| Crystal | Space group | Case | observed | Theory | Remark | Electron affinity [eV] |
|---|---|---|---|---|---|---|
| monoclinic GaTe | C2/m | sheet, 1 layer | - | r2SCAN+D3(BJ) | - | 3.42 |
| Ge2SbAuTe5 | P3m1 | (11-20) surface, 8.6 Å film | - | PBE | - | 4.29 |
| Na5Cl3Br2 | C2/m | (100) surface, 9.1 Å film | - | BLYP | - | 1.25 |
| Zn<sub>3</sub>S<sub>2</sub>Se | Imm2 | (010) face, 5.8 Å film | - | PBEsol | - | 3.74 |
| Al2PSb | R3m | (11-20) surface, 8.2 Å film | - | HSE06 | - | 4.05 |
| InGaP2 | P3m1 | (11-20) surface, 8.0 Å film | - | r²SCAN | - | 3.71 |
| Cd3Zn2S5 | Cm | (010) surface, 8.1 Å film | - | r2SCAN+D3(BJ) | - | 4.01 |
| InAl<sub>4</sub>P<sub>3</sub>As<sub>2</sub> | Imm2 | (100) face, 6.0 Å film | - | LDA | - | 5.19 |
| Ta<sub>2</sub>O<sub>5</sub> | Pmmn | (010) face, 19.5 Å film | Ta2O5 (phase not stated): electron affinity 3.3 eV | LAK | - | 4.36 |
| Ga<sub>2</sub>AlP<sub>3</sub> | Imm2 | (100) face, 7.7 Å film | - | PBEsol | - | 4.32 |
| BiSbSe<sub>3</sub> | R3m | isolated sheet, 2 layers | - | HSE06@PBE | doubtful | 4.80 |
| AuInTe<sub>2</sub> | P3m1 | (11-20) face, 9.1 Å film | - | PBEsol | - | 4.22 |
| ordered Hf<sub>0.5</sub>Ti<sub>0.5</sub>S<sub>3</sub> | - | isolated sheet | - | rev-vdW-DF2 | doubtful | 5.16 |
| Cu<sub>4</sub>TiS<sub>4</sub> | I-42m | (001) face, 15.7 Å film | - | PBEsol | - | 4.71 |
| Na<sub>3</sub>HF<sub>2</sub> | C2/m | (100) face, 10.0 Å film | - | PBE | - | 0.96 |
| AlBN<sub>2</sub> | R3m | (11-20) face, 5.7 Å film | - | HSE06@PBE | - | 2.26 |